Calculated properties

crystal, symmetry, system, theory, remark, result
α-Al2O3, -, "O_i, charge -2, C2 symmetry, local vibrational mode: the 2nd highest of 2, mostly of atoms other than the defect's O", PBEsol at r2SCAN's lattice, "its lab check passed, but had no case like this", vibrational wavenumber in the harmonic approximation using a cell with 80 sites and a single k point 926 cm^-1
isolated Tc⁰–Ta⁰ atom pair, -, "lowest-energy electronic solution found, vs. two non-interacting atoms", scalar-relativistic CCSD(T), "not checked against measurements; lacks spin-orbit coupling, which matters here; less sure, as one determinant describes the pair poorly", energy relative to the separated atoms at R = 1.3 Å 39.89 eV; energy relative to the separated atoms at R = 1.4 Å 20.46 eV; energy relative to the separated atoms at R = 1.5 Å 8.708 eV; energy relative to the separated atoms at R = 2 Å -4.431 eV
bond scission of adsorbed CH3C(O)2CHC(CH2)O that gives CH3C(O)2CC(CH2)O* and H* on molybdenum (111), -, -, RPBE//rev-vdW-DF2, -, activation energy (Ea) relative to the adsorbed reactant state 0.94 eV
amorphous In-Ga-Zn oxide (In:Ga:Zn = 4:1:1), -, "O atom (neighbours Zn at 2.01 Å (which has 4 O), In at 2.16 Å (6 O), In at 2.17 Å (7 O), In at 2.44 Å (6 O)), defect-free, quenched sample 4, 1 eV broadening, energy scale calibrated to ZnO's measured peak", LAK with a full core hole on r2SCAN geometries, not checked against measurements; a learned potential made the glass, "O K-edge XANES peak height (absolute cross section, peak 1 of 3) 1.15 Mb; O K-edge XAS intensity at the top of peak 2 of 3 (as a cross section) 0.73 Mb; peak absorption cross section σ_peak at the oxygen K edge (3rd peak out of 3) 0.46 Mb"
W, Im-3m, "in biaxial tension in (111), equal strains in the plane, free along its normal", r²SCAN, past the first instability in r2SCAN, mean in-plane Cauchy stress at a biaxial strain of 12% 46.6 GPa; mean in-plane Cauchy stress at a biaxial strain of 14% 49.7 GPa; mean in-plane Cauchy stress at a biaxial strain of 16% 51.7 GPa; mean in-plane Cauchy stress at a biaxial strain of 18% 52.7 GPa; mean in-plane Cauchy stress at a biaxial strain of 20% 52.8 GPa; mean in-plane Cauchy stress at a biaxial strain of 22% 52.2 GPa
the reaction Ru(acac)2(CO)2* + H* → Ru(acac)(CO)2* + Hacac* on Ru(0001), -, "Hacac: acetylacetone (enol), acac: acetylacetonate", harmonic transition-state theory on optB88-vdW//rev-vdW-DF2, "the same calculation in rev-vdW-DF2 missed its lab check on barriers; a lower path, on which other bonds change too, may exist; only an estimate, as no saddle converged", "log10 of the forward rate constant in site⁻¹ s⁻¹ at 200 °C and unit coverages 2.5; log10 of the forward rate constant in site⁻¹ s⁻¹ at 300 °C and unit coverages 4.6; log10 of the forward rate constant in site⁻¹ s⁻¹ at 400 °C and unit coverages 6.1; log10(k_rev/s⁻¹) at 300 °C, per site at unit coverages -2.0"
MnP-type NiSi(010) / 3.5 O atoms nm⁻² / MnP-type NiSi(010), -, "from bottom to top, no twist between close-packed directions", r²SCAN, this method missed its lab check; an idealized interface; the parted faces rebuild; a lower structure may exist, work of separation W_sep at the weakest plane 2.79 J/m2
alpha-quartz SiO2, -, "F_O–Ge_Si center, charge -1, atom: Ge with 3 O at 1.79 to 1.81 Å and 1 Si at 2.50 Å, part of the defect", r²SCAN, -, ground-state Bader charge of Ge 1.50 e
a-InGaZnO4 (cooling rate 3 K/ps), -, "Ga atom (bonded to 4 O; 3.52 Å from the defect) at an O vacancy holding two H (charge +2; as one H on metal and a hydroxyl; the missing O was bonded to 2 In and 1 Zn; nearest metals In at 2.1 Å, Zn at 2.1 Å, In at 2.2 Å, Ga at 2.9 Å and Zn at 3.4 Å)", LAK on r2SCAN geometries, such values missed their lab check; a learned potential made the glass, quadrupole interaction constant C_Q of the ⁷¹Ga nucleus 18.9 MHz
wurtzite Al0.75Sc0.25N(0001) film sandwiched between N-terminated TaN(111) electrodes under short-circuit conditions, -, "8-cation-plane alloy film, zigzag-chain minority-cation order, TaN (rock salt) strained to match, abrupt contacts, single-domain state, planes indexed from the contact P points away from", r2SCAN+rVV10, not checked against measurements; an electrode reconstructed, average cation charge from Bader analysis in cation layer 7 2.26 e; average cation charge from Bader analysis in cation layer 8 2.27 e
aqueous oxidation of the Si-Si bond of Si(SiH3)2(OH)-SiH3 (a cluster model of silicon) by H2O2 with F⁻, -, "multi-step oxidation pathway, 3 extra explicit waters, 1 mol L⁻¹ pre-associated etchant", ωB97M-V/SMD//B3LYP-D4, this method missed its lab check, "relative electronic energy of the pre-reactive complex (separated reactants set to zero) -47.0 kJ mol⁻¹; ΔE_elec of TS1 (Si–O formation, H transfer) vs. separated reactants 11.8 kJ mol⁻¹; electronic energy of the intermediate relative to the separated reactants (with the bond whole) 5.9 kJ/mol; electronic energy of the second transition state relative to the separated reactants (Si-O forms, Si-Si breaks, O-O breaks and H transfer) 32.9 kJ/mol; ΔEel(separated reactants → product complex) -563.3 kJ mol⁻¹"
reaction TiCpCl3* → Ti(cyclo[CCHCHCHCH])Cl3* + H* on Si-terminated C54-TiSi2(111), -, -, RPBE//rev-vdW-DF2, "the reactant is unbound in this method, so this means little", activation energy (Ea) relative to the adsorbed reactant state 1.36 eV